EuCuGa3 (space group I4mm), (100) surface, 8.4 Å film / HISS (remark: not the ground state; doubtful: it includes the strain energy of another functional's geometry) / surface energy per unit area 1.00 J m-2
STeY2 (space group P63/mmc), (11-20) facet, thickness t = 6.0 Å / PET-MAD-S 1.6 (machine-learned potential) / surface energy per unit area 0.94 J m-2
Ba8Ga2Zn (space group C2/m), (110) facet, thickness t = 16.4 Å / PBEsol / surface energy per unit area 0.48 J m-2
CuRhScSi2 (space group I-4m2), (100) facet, thickness t = 3.8 Å / AM05 (remark: doubtful: it includes the strain energy of another functional's geometry) / surface energy per unit area 1.92 J m-2
La2PdRh2 (space group P4/mbm), (101) facet, thickness t = 5.1 Å / HSE06 (remark: doubtful: it includes the strain energy of another functional's geometry) / surface energy per unit area 1.03 J m-2
InPd4Y5 (space group P4/mmm), (110) facet, thickness t = 7.4 Å / HSE06 (remark: doubtful: it includes the strain energy of another functional's geometry) / surface energy per unit area 1.07 J m-2
Al4As4SeZn (space group R3m), (11-20) facet, thickness t = 6.0 Å / r2SCAN / surface energy per unit area 0.82 J m-2
double perovskite Ba2CdO6Te, (110) facet, thickness t = 5.9 Å / r2SCAN+D3(BJ)-ATM / surface energy per unit area 1.24 J m-2
HfSe2SnTe2 (space group C2/m), (100) facet, thickness t = 6.2 Å / r2SCAN (remark: doubtful: it includes the strain energy of another functional's geometry) / surface energy per unit area -0.02 J m-2
LiO6Si2Ti pyroxene, (001) facet, thickness t = 7.4 Å / r2SCAN+D3(BJ) / surface energy per unit area 1.91 J m-2
Ru2PtNiAl4 (space group R-3m), (11-20) surface, 8.4 Å film / r2SCAN+rVV10 / surface energy per unit area 2.26 J m-2
BaGa (space group P63/mmc), (11-20) facet, thickness t = 11.2 Å / HSEsol (remark: doubtful: it includes the strain energy of another functional's geometry) / surface energy per unit area 0.56 J m-2
Al5Ni2Ti (space group I4/mmm), (100) facet, thickness t = 7.8 Å / PET-OMat-S (machine-learned potential) / surface energy per unit area 1.67 J m-2
Br3K2Tl (space group Immm), (100) facet, thickness t = 9.3 Å / r2SCAN / surface energy per unit area 0.22 J m-2
CdO3V (space group Pnma), (100) facet, thickness t = 14.3 Å / PBEsol / surface energy per unit area 0.62 J m-2
As2BaIr (space group Cmcm), (100) facet, thickness t = 11.5 Å / PET-OMat-S (machine-learned potential) / surface energy per unit area 0.67 J m-2